| compound | case | theory | remark | result |
|---|---|---|---|---|
| (001)-oriented ferroelectric PbTiO<sub>3</sub> film (P4mm) sandwiched between short-circuited nickel-terminated NiAl(001) electrodes | 16 cation planes thick, ending in TiO2 below and PbO above, CsCl-type NiAl strained to fit the film, abrupt single-domain model, at the top electrode | LDA on r2SCAN+rVV10 geometries | the same calculation in r2SCAN+rVV10 missed its lab check; a band edge may be pinned at the Fermi level; carriers spilled into the film in r2SCAN+rVV10, so barriers and fields reflect a pinned band edge, not the interface; includes any change in the interface's bonding | ΔΦ<sub>B</sub> for electrons (P away from electrode − P toward electrode) 0.48 eV |
| a shorted capacitor of wurtzite AlN (0001) between Pt(111) electrodes | 8 cation planes thick, fcc Pt strained to fit the film, single domain, with 1/3 O added for each outermost cation at its top interface, at the bottom electrode | PBEsol with a finer k-mesh on r2SCAN+rVV10 geometries | the same calculation in r2SCAN+rVV10 missed its lab check; an electrode reconstructed; an interface reacted; includes any change in the interface's bonding | ΔΦ<sub>B</sub> for electrons (P away from electrode − P toward electrode) -0.02 eV |
| shorted capacitor of wurtzite Al0.67Sc0.33N (0001) on Ti-ended TiN(111) and under W(110) | 8 cation planes thick, ordered alloy with zigzag chains of the rarer cation, rock-salt TiN and bcc W strained to fit the film, abrupt single-domain model, at the bottom electrode | RPBE on r2SCAN+rVV10 geometries | the same calculation in r2SCAN+rVV10 missed its lab check; the bottom electrode is strained by up to 5.6%; includes any change in the interface's bonding | ΔΦ<sub>B</sub> for electrons (P away from electrode − P toward electrode) -1.03 eV |
| a shorted capacitor of polar (Pca21) Hf0.5Zr0.5O2 (111) between Ru(0001) electrodes | 6 cation planes thick, ordered alloy, hcp Ru strained to fit the film, abrupt single-domain model, polarization counted from cubic fluorite, with In in place of all the outermost cations and 1/2 O removed for each outermost cation at its top interface, at the bottom electrode | PBEsol with a finer k-mesh on r2SCAN+rVV10 geometries | the same calculation in r2SCAN+rVV10 missed its lab check; includes any change in the interface's bonding | ΔΦ<sub>B</sub> for electrons (P away from electrode − P toward electrode) -0.10 eV |
| a shorted capacitor of wurtzite Al0.67Sc0.33N (0001) between Ti-ended TiN(111) electrodes | 8 cation planes thick, ordered alloy with zigzag chains of the rarer cation, rock-salt TiN strained to fit the film, abrupt single-domain model, with W in place of the metal of the electrode's first plane at its top interface, at the top electrode | r2SCAN+rVV10 | this method missed its lab check; the electrode is strained by up to 5.6%; an electrode reconstructed; includes any change in the interface's bonding | ΔΦ<sub>B</sub> for electrons (P away from electrode − P toward electrode) -0.71 eV; effective screening length λ<sub>eff</sub> -0.028 Å |
| ferroelectric Pca2_1 Hf<sub>0.5</sub>Zr<sub>0.5</sub>O<sub>2</sub>(001) film sandwiched between Ti-terminated TiN(111) electrodes under short-circuit conditions | 8 cation planes thick, ordered alloy, rock-salt TiN strained to fit the film, abrupt single-domain model, polarization counted from cubic fluorite, with Y in place of all the outermost cations and 1/2 O removed for each outermost cation at its top interface, at the top electrode | PBEsol with a finer k-mesh on r2SCAN+rVV10 geometries | the same calculation in r2SCAN+rVV10 missed its lab check; includes any change in the interface's bonding | ΔΦ<sub>B</sub> for electrons (P away from electrode − P toward electrode) 1.21 eV |
| a shorted capacitor of polar (Pca21) HfO2 (001) between Ti-ended TiN(111) electrodes | 8 cation planes thick, rock-salt TiN strained to fit the film, abrupt single-domain model, polarization counted from cubic fluorite, with 1/2 O added and 1/2 H added for each outermost cation at its top interface, at the bottom electrode | spin-polarized r2SCAN+rVV10 on geometries relaxed without spin | the same calculation in r2SCAN+rVV10 missed its lab check; includes any change in the interface's bonding | ΔΦ<sub>B</sub> for electrons (P away from electrode − P toward electrode) -0.19 eV |
| wurtzite Ga<sub>0.67</sub>Sc<sub>0.33</sub>N(0001) film sandwiched between N-terminated HfN(111) electrodes under short-circuit conditions | 8 cation layers thick, ordered alloy with minority cations in zigzag chains, rock-salt HfN strained to match the film, abrupt interfaces, single domain | PBEsol on r2SCAN+rVV10 geometries | the same calculation in r2SCAN+rVV10 missed its lab check; an electrode reconstructed; includes any change in the interface's bonding | ΔΦ<sub>B</sub> for electrons (P away from electrode − P toward electrode) 1.42 eV |
| shorted MFM capacitor with a Pca21 Hf<sub>0.5</sub>Zr<sub>0.5</sub>O<sub>2</sub>(001) ferroelectric layer and SrVO<sub>3</sub>(001) electrodes (VO<sub>2</sub> termination) | 8 cation planes thick, ordered alloy, cubic perovskite SrVO3 strained to fit the film, abrupt single-domain model, polarization counted from cubic fluorite | RPBE on r2SCAN+rVV10 geometries | the same calculation in r2SCAN+rVV10 missed its lab check; the electrode is strained by up to 6.8%; an electrode reconstructed; sensitive to spin; includes any change in the interface's bonding | ΔΦ<sub>B</sub> for electrons (P away from electrode − P toward electrode) -0.36 eV |
| capacitor stack at 0 V (film: wurtzite AlN (0001), both electrodes: Ru (0001)) | 8 cation planes thick, hcp Ru strained to fit the film, abrupt single-domain model, with 1/3 H added for each outermost cation at its top interface, at the bottom electrode | LDA on r2SCAN+rVV10 geometries | the same calculation in r2SCAN+rVV10 missed its lab check; sensitive to the k-mesh; includes any change in the interface's bonding | ΔΦ<sub>B</sub> for electrons (P away from electrode − P toward electrode) -0.22 eV |
| a shorted capacitor of polar (Pca21) ZrO2 (111) between Pd(111) electrodes | 6 cation planes thick, fcc Pd strained to fit the film, abrupt single-domain model, polarization counted from cubic fluorite | PBEsol on r2SCAN+rVV10 geometries | the same calculation in r2SCAN+rVV10 missed its lab check; includes any change in the interface's bonding | ΔΦ<sub>B</sub> for electrons (P away from electrode − P toward electrode) 0.15 eV |
| metal-ferroelectric-metal stack of (111)-oriented Pca2_1 Hf<sub>0.5</sub>Zr<sub>0.5</sub>O<sub>2</sub> and Ir(111) electrodes at zero bias | 10 cation layers thick, ordered alloy, fcc Ir strained to match the film, abrupt interfaces, single domain, polarization relative to cubic fluorite | RPBE on r2SCAN+rVV10 geometries | the same calculation in r2SCAN+rVV10 missed its lab check; includes any change in the interface's bonding | ΔΦ<sub>B</sub> for electrons (P away from electrode − P toward electrode) -0.14 eV |
| (0001)-oriented wurtzite Al<sub>0.67</sub>Sc<sub>0.33</sub>N sandwiched between bottom Pt(111) and top Au(111) in short circuit | 8 cation planes thick, ordered alloy with zigzag chains of the rarer cation, fcc Pt and fcc Au strained to fit the film, abrupt single-domain model, at the top electrode | RPBE on r2SCAN+rVV10 geometries | the same calculation in r2SCAN+rVV10 missed its lab check; includes any change in the interface's bonding | ΔΦ<sub>B</sub> for electrons (P away from electrode − P toward electrode) 0.79 eV |
| metal-ferroelectric-metal stack of (111)-oriented Pca2_1 Hf<sub>0.5</sub>Zr<sub>0.5</sub>O<sub>2</sub> and Rh(111) electrodes at zero bias | 6 cation planes thick, ordered alloy, fcc Rh strained to fit the film, abrupt single-domain model, polarization counted from cubic fluorite, with 1/2 H added for each outermost cation at its top interface, at the top electrode | LDA on r2SCAN+rVV10 geometries | the same calculation in r2SCAN+rVV10 missed its lab check; includes any change in the interface's bonding | ΔΦ<sub>B</sub> for electrons (P away from electrode − P toward electrode) 0.00 eV |
| (001)-oriented polar orthorhombic HfO<sub>2</sub> (space group Pca2_1) between short-circuited (110)-oriented molybdenum electrodes | 8 cation planes thick, bcc Mo strained to fit the film, abrupt single-domain model, polarization counted from cubic fluorite, with 1/2 O added for each outermost cation at its top interface, at the top electrode | TASK on r2SCAN+rVV10 geometries | the same calculation in r2SCAN+rVV10 missed its lab check; includes any change in the interface's bonding | ΔΦ<sub>B</sub> for electrons (P away from electrode − P toward electrode) 0.16 eV |
| (001)-oriented polar orthorhombic Hf<sub>0.5</sub>Zr<sub>0.5</sub>O<sub>2</sub> (space group Pca2_1) between short-circuited (110)-oriented gold electrodes | 8 cation layers thick, ordered alloy, fcc Au strained to match the film, abrupt interfaces, single domain, polarization relative to cubic fluorite | r2SCAN+rVV10 | this method missed its lab check; the electrode is strained by up to 6.0%; an electrode reconstructed; includes any change in the interface's bonding | ΔΦ<sub>B</sub> for electrons (P away from electrode − P toward electrode) -0.09 eV; effective screening length λ<sub>eff</sub> -0.007 Å |
| a shorted capacitor of wurtzite Al0.67Sc0.33N (0001) between Mo(110) electrodes | 8 cation planes thick, ordered alloy with zigzag chains of the rarer cation, bcc Mo strained to fit the film, abrupt single-domain model, with Nb in place of the metal of the electrode's first plane at its top interface, at the bottom electrode | LDA on r2SCAN+rVV10 geometries | the same calculation in r2SCAN+rVV10 missed its lab check; includes any change in the interface's bonding | ΔΦ<sub>B</sub> for electrons (P away from electrode − P toward electrode) -0.37 eV |
| (001)-oriented polar orthorhombic HfO<sub>2</sub> (space group Pca2_1) between short-circuited (111)-oriented platinum electrodes | 8-cation-layer monodomain film, abrupt interfaces, face-centered cubic platinum strained to match, cubic fluorite as the polarization reference | PBEsol with a finer k-mesh on r2SCAN+rVV10 geometries | the same calculation in r2SCAN+rVV10 missed its lab check; the electrode is strained by up to 6.2%; an electrode reconstructed; includes any change in the interface's bonding | ΔΦ<sub>B</sub> for electrons (P away from electrode − P toward electrode) -0.52 eV |
| a shorted capacitor of polar (Pca21) ZrO2 (001) between Ti-ended TiN(111) electrodes | 8 cation planes thick, rock-salt TiN strained to fit the film, abrupt single-domain model, polarization counted from cubic fluorite, with 1/2 O removed and 1/2 N added for each outermost cation at its top interface, at the top electrode | r2SCAN+rVV10 | this method missed its lab check; a band edge is near the Fermi level in r2SCAN+rVV10, so carriers may spill into the film; electrons in the film probably pin an interface's barrier; includes any change in the interface's bonding | ΔΦ<sub>B</sub> for electrons (P away from electrode − P toward electrode) 0.77 eV |
| a shorted capacitor of polar (Pca21) Hf0.5Zr0.5O2 (001) between W(110) electrodes | 8 cation planes thick, ordered alloy, bcc W strained to fit the film, abrupt single-domain model, polarization counted from cubic fluorite | LDA on r2SCAN+rVV10 geometries | the same calculation in r2SCAN+rVV10 missed its lab check; includes any change in the interface's bonding | ΔΦ<sub>B</sub> for electrons (P away from electrode − P toward electrode) -0.43 eV |
| a shorted capacitor of polar (Pca21) ZrO2 (001) between W(110) electrodes | 8 cation planes thick, bcc W strained to fit the film, abrupt single-domain model, polarization counted from cubic fluorite, with 1/2 N added for each outermost cation at its top interface, at the top electrode | PBEsol on r2SCAN+rVV10 geometries | the same calculation in r2SCAN+rVV10 missed its lab check; includes any change in the interface's bonding | ΔΦ<sub>B</sub> for electrons (P away from electrode − P toward electrode) 0.00 eV |
| wurtzite AlN(0001) film sandwiched between Ti-terminated TiN(111) electrodes under short-circuit conditions | 8 cation planes thick, rock-salt TiN strained to fit the film, abrupt single-domain model, with 1 N added for each outermost cation at its top interface, at the top electrode | LDA on r2SCAN+rVV10 geometries | the same calculation in r2SCAN+rVV10 missed its lab check; an electrode reconstructed; includes any change in the interface's bonding | ΔΦ<sub>B</sub> for electrons (P away from electrode − P toward electrode) 0.65 eV |
| shorted capacitor of polar (Pca21) Hf0.5Zr0.5O2 (001) on Ti-ended TiN(111) and under Al(111) | 8 cation planes thick, ordered alloy, rock-salt TiN and fcc Al strained to fit the film, abrupt single-domain model, polarization counted from cubic fluorite, at the top electrode | PBEsol on r2SCAN+rVV10 geometries | the same calculation in r2SCAN+rVV10 missed its lab check; the top electrode is strained by up to 6.9%; an electrode reconstructed; includes any change in the interface's bonding | ΔΦ<sub>B</sub> for electrons (P away from electrode − P toward electrode) -0.42 eV |
| metal-ferroelectric-metal stack of (111)-oriented Pca2_1 Hf<sub>0.5</sub>Zr<sub>0.5</sub>O<sub>2</sub> and Pt(111) electrodes at zero bias | 6 cation planes thick, ordered alloy, fcc Pt strained to fit the film, abrupt single-domain model, polarization counted from cubic fluorite, with 1/2 O added for each outermost cation at its top interface, at the top electrode | LDA on r2SCAN+rVV10 geometries | the same calculation in r2SCAN+rVV10 missed its lab check; an electrode reconstructed; includes any change in the interface's bonding | ΔΦ<sub>B</sub> for electrons (P away from electrode − P toward electrode) -0.36 eV |
| wurtzite Al<sub>0.75</sub>Y<sub>0.25</sub>N(0001) film sandwiched between Ta-terminated TaC(111) electrodes under short-circuit conditions | 8 cation layers thick, ordered alloy with minority cations in zigzag chains, rock-salt TaC strained to match the film, abrupt interfaces, single domain | r2SCAN+rVV10 | this method missed its lab check; the electrode is strained by up to 6.2%; includes any change in the interface's bonding | ΔΦ<sub>B</sub> for electrons (P away from electrode − P toward electrode) -0.28 eV; effective screening length λ<sub>eff</sub> -0.011 Å |
| a shorted capacitor of polar (Pca21) Hf0.5Zr0.5O2 (001) between Mo(110) electrodes | 8 cation planes thick, ordered alloy, bcc Mo strained to fit the film, abrupt single-domain model, polarization counted from cubic fluorite, with 1 O added for each outermost cation at its top interface, at the top electrode | LDA on r2SCAN+rVV10 geometries | the same calculation in r2SCAN+rVV10 missed its lab check; includes any change in the interface's bonding | ΔΦ<sub>B</sub> for electrons (P away from electrode − P toward electrode) 0.25 eV |
| short-circuited Fe(001)/KNbO<sub>3</sub>(001)/Fe(001) capacitor with a tetragonal P4mm film | thickness 17 cation planes, terminated by KO, body-centered cubic iron strained to match the ferroelectric, abrupt junctions, single-domain state | PBEsol with a finer k-mesh on r2SCAN+rVV10 geometries | the same calculation in r2SCAN+rVV10 missed its lab check; sensitive to the k-mesh; carriers spilled into the film in r2SCAN+rVV10, so barriers and fields reflect a pinned band edge, not the interface; includes any change in the interface's bonding | ΔΦ<sub>B</sub> for electrons (P away from electrode − P toward electrode) 0.57 eV |
| shorted capacitor of polar (Pca21) Hf0.5Zr0.5O2 (001) on Ti-ended TiN(111) and under Mo(110) | 8 cation planes thick, ordered alloy, rock-salt TiN and bcc Mo strained to fit the film, abrupt single-domain model, polarization counted from cubic fluorite, at the top electrode | r2SCAN+rVV10 | this method missed its lab check; includes any change in the interface's bonding | ΔΦ<sub>B</sub> for electrons (P away from electrode − P toward electrode) -0.14 eV; effective screening length λ<sub>eff</sub> -0.012 Å |
| a shorted capacitor of polar (Pca21) ZrO2 (001) between Mo(110) electrodes | 8 cation planes thick, bcc Mo strained to fit the film, abrupt single-domain model, polarization counted from cubic fluorite, with 1/2 O added for each outermost cation at its top interface, at the bottom electrode | TASK on r2SCAN+rVV10 geometries | the same calculation in r2SCAN+rVV10 missed its lab check; includes any change in the interface's bonding | ΔΦ<sub>B</sub> for electrons (P away from electrode − P toward electrode) -0.05 eV |
| ferroelectric Pca2_1 HfO<sub>2</sub>(001) film sandwiched between Ta-terminated TaC(111) electrodes under short-circuit conditions | NaCl-type TaC strained onto a film of 8 cation planes, sharp-interface monodomain model, polarization relative to the cubic CaF₂-type structure | r2SCAN+rVV10 | this method missed its lab check; includes any change in the interface's bonding | ΔΦ<sub>B</sub> for electrons (P away from electrode − P toward electrode) -0.83 eV; effective screening length λ<sub>eff</sub> -0.059 Å |
| a shorted capacitor of wurtzite GaN (0001) between RuO2-ended SrRuO3(001) electrodes | 8 cation planes thick, cubic perovskite SrRuO3 strained to fit the film, single domain | PBEsol on r2SCAN+rVV10 geometries | the same calculation in r2SCAN+rVV10 missed its lab check; an electrode reconstructed; an interface reacted; a band edge may be pinned at the Fermi level; includes any change in the interface's bonding | ΔΦ<sub>B</sub> for electrons (P away from electrode − P toward electrode) 1.09 eV |
| a shorted capacitor of polar (Pca21) ZrO2 (001) between B-ended TiB2(0001) electrodes | 8 cation planes thick, AlB2-type TiB2 strained to fit the film, abrupt single-domain model, polarization counted from cubic fluorite | PBEsol on r2SCAN+rVV10 geometries | the same calculation in r2SCAN+rVV10 missed its lab check; includes any change in the interface's bonding | ΔΦ<sub>B</sub> for electrons (P away from electrode − P toward electrode) -0.63 eV |